Simulation summary

NaZnP (#129) | r2SCAN | calculated least direct gap: 1.21 eV
Li3ScCl6 (#12) | r2SCAN | volume: 20.7 Å³ per atom
Ag2ZnZr2F14 (C2/m) | DD-r2SCANH with spin-orbit coupling | calculated band gap: 1.91 eV
KCd2GaTe4 (#82) | r2SCAN | density: 4.67 g/cm³ | cohesive energy: 2.43 eV/atom
CoAuSe2Br4 (C2) | r2SCAN+rVV10 | density: 5.87 g/cm³ | cohesive energy: 2.79 eV/atom
Li2SiSe3 (#36) | r2SCAN+rVV10 | volume: 22.7 Å³ per atom
Sm2Au2CdH2 (#127) | r2SCAN | formation energy: -0.60 eV per atom
YCrB4 (#55) | r2SCAN | largest atomic moment: 1.66 μB | magnetisation: 0.00 T | size of the spin polarisation at Fermi level: 0.0 % | lead of parallel spins over the best other order: -224 meV per magnetic atom
PbO (#129) | HSE06 | calculated band gap: 2.04 eV [measured: band gap 1.96 eV (α, direct)]
TlBe2(BO3)F2 (#155) | r2SCAN+rVV10 | density: 4.88 g/cm³ | energy above competing phases: -23 meV/atom | cohesive energy: 5.77 eV/atom
LaThTe2Cl3 (#129) | r2SCAN+rVV10 | net magnetic moment: 0.00 μB per atom
Rb3As7 (P-1) | DD-RSH-CAM with spin-orbit coupling | calculated excess of the least direct gap over the band gap by DD-RSH-CAM: 0.00 eV
Mg5Be2B12 (#10) | PBE | shear modulus: 101 GPa | Young's modulus: 244 GPa
BeI2 (#122) | r2SCAN+rVV10 | net magnetic moment: 0.00 μB per atom
hcp PtH | r2SCAN | net magnetic moment: 0.00 μB per atom
Li2Te2O5 (#56) | HSE06 | calculated least direct gap: 4.23 eV